First-principles data

With r2SCAN+rVV10//rev-vdW-DF2, we obtain for CH3NH2 adsorbed on Pt(111) (remark: the same calculation in rev-vdW-DF2 missed its lab check on binding energies) a harmonic free energy of adsorption at 10 Pa and 200 °C of -0.36 eV, a harmonic free energy of adsorption at 10 Pa and 300 °C of -0.12 eV and a harmonic free energy of adsorption at 10 Pa and 400 °C of 0.13 eV.

Calculations on RuO2 adsorbed on Al/Ru-terminated RuAl(110) with rev-vdW-DF2 (remark: this method missed its lab check on binding energies) yield a harmonic free energy of adsorption at 10 Pa and 200 °C of -3.87 eV, a harmonic free energy of adsorption at 10 Pa and 300 °C of -3.58 eV and a harmonic free energy of adsorption at 10 Pa and 400 °C of -3.30 eV.